| Formula | Symmetry | Functional | Remark | top zone-centre optical mode [cm-1] |
|---|---|---|---|---|
| wolframite-type gallium orthotantalate | - | SevenNet-0+D3(BJ) (machine-learned potential) | without LO-TO splitting | 796 |
| Cd4 S3 Sn1 Te2 | R3m, no. 160 | PET-OMat-S (machine-learned potential) | without LO-TO splitting | 225 |
| Ag2 Au1 Sr1 | R3m, no. 160 | LDA | without LO-TO splitting | 182 |
| MgPtGa3 | I4mm | MACE-MPA-0 (machine-learned potential) | without LO-TO splitting | 227 |
| N1 Ti1 V2 | P4/nmm, no. 129 | PET-MAD-S 1.6 (machine-learned potential) | without LO-TO splitting | 634 |
| Hf4 Se1 | I-42d, no. 122 | PBEsol | without LO-TO splitting | 226 |
| In5 Sr1 | Cmmm, no. 65 | MACE-MPA-0 (machine-learned potential) | without LO-TO splitting | 114 |
| SrCuBiSe3 | P21/m | PBEsol | without LO-TO splitting | 182 |
| Cs1 Sb1 Sn1 | C2/m, no. 12 | PBEsol | without LO-TO splitting | 156 |
| Mo1 S1 Se3 W1 | P2/m, no. 10 | MACE-MPA-0+D3(BJ) (machine-learned potential) | without LO-TO splitting | 378 |
| Ga8 Mg1 Pd6 | R-3, no. 148 | PBEsol | without LO-TO splitting | 324 |
| Hf1 In2 O5 | Cmcm, no. 63 | PBEsol | without LO-TO splitting | 741 |